Computed values

wet-etch step in which aqueous HF2⁻ breaks the In-N bond of the InN cluster model In(OH)2(H2O)-NHIn(OH)2(H2O), 3 extra explicit H2O, [etchant] = 1 M, incoming ligand coordinates to the metal first by ωB97M-V/SMD//B3LYP-D4 (remark: this method missed its lab check; the change with temperature is unreliable; the metal has fewer neighbors than in many solids, so may react far more easily than its film; the metal may hold too few waters; ωB97M-V's barriers on metals are below measured ones; forms with a further bridge, which can be much lower, were left out) -> ΔG‡(80 °C, largest rise from reactants or any earlier minimum) 75.0 kJ mol⁻¹, log10(k_Eyring/s⁻¹) per bond at 80 °C with 1 mol/L etchant 1.8
O-vacancy defect near the interface of an amorphous Al2O3 film on amorphous InGaZn4O7, distance to interface 2 = 2.1 Å, in a-Al2O3, Al coordination number 3 by HSE06 hybrid DFT (remark: one site in one model; shallow levels aren't counted; a nearby site is lower; a lower state of another sort isn't counted; a lower structure may be missing) -> stable charge state across the a-InGaZn4O7 band gap 2 e
Ga-Zn-O in the amorphous phase (Ga:Zn at. ratio 1:1), Zn atom (bonded to 4 O; 3.70 Å from the defect) at an O vacancy holding one H (charge -1; as H on metal; the missing O was bonded to 3 Ga; nearest metals Ga at 1.8 Å, Ga at 1.9 Å, Ga at 2.3 Å, Zn at 3.1 Å and Zn at 3.2 Å) by r2SCAN meta-GGA (remark: such values missed their lab check; a learned potential made the glass; metals trap two of the electrons, and in HSE06 such forms are almost never as stable as charge +1) -> ⁶⁷Zn quadrupole coupling C_Q (eQV_zz/h) 22.2 MHz, EFG asymmetry parameter η 0.77
gas-phase reaction e + IrHCl3 → IrHCl2 + Cl⁺ + 2e by CCSD(T)//ωB97X-D3(BJ) (remark: not checked against measurements) -> 0 K thermochemical threshold energy 15.20 eV